DFT results

[r²SCAN+rVV10] Ru-substituted Ir(111) with 25% Ru in the first atomic layer (remark: the added element's arrangement is assumed): d-band centre of top-layer Ir relative to the Fermi level = -2.31 eV, d-band centre of top-layer Ru relative to the Fermi level = -1.62 eV
[PBEsol on r²SCAN+rVV10 geometries] rutile-phase TiO2, P42/mnm film in (001) orientation, epitaxial strain η = -2%, ideal rutile axes labeled so that a ≤ b (remark: this method missed its lab check): optical permittivity along a = 7.61, optical permittivity along b = 7.61, optical permittivity along c = 8.71
[rev-vdW-DF2] SiHI* dissociation to SiH* + I* over Si-terminated TiSi(210) (lattice constants b < c < a) (remark: not checked against measurements): reaction energy (each species adsorbed separately) = 0.13 eV
[ωB97M-V without VV10//ωB97X-D3(BJ)] gaseous TiClI, name: chloroiodotitanium: dipole moment = 0.09 D
[scalar-relativistic r²SCAN] Cr–Rh pair (neutral atoms, isolated), lowest state identified, negative values mean the rhodium end is negative: dipole moment (2 Å apart) = -1.02 D
[r²SCAN+rVV10//rev-vdW-DF2] dissociation of adsorbed Mo(C2H5)F2 into adsorbed Mo(C2H5)F and F on Mo(110) (remark: this method puts whole depositions too far uphill): reaction energy (each species adsorbed separately) = -0.49 eV
[ωB97M-V/SMD//B3LYP-D4 with no outer waters] [MoO2(C2O4)2]²⁻(aq), distorted octahedral, singlet, ligand bound by 4 carboxyl O; ligand, in any protonation state: oxalate: HOMO energy = -10.124 eV, LUMO energy (may be a diffuse state) = -0.357 eV, continuum solvation energy = -676.3 kJ/mol, dipole moment (about the center of mass) = 7.62 D
[r2SCAN] As dangling bond with mixed Al/Ga/In back bonds (one of each) near the As-terminated In0.5Ga0.5As(001)/Al2O3 interface, 1.1 Å into the In0.5Ga0.5As from interface 1, the upper As-terminated (001) face of In0.5Ga0.5As against Al2O3, total charge +1, reaction: As-H → bare As + H in a nearby bond (remark: one path at one site in one model; the bonds that change differ from those named; may include a change elsewhere in the stack; not checked against measurements): reverse barrier = 0.60 eV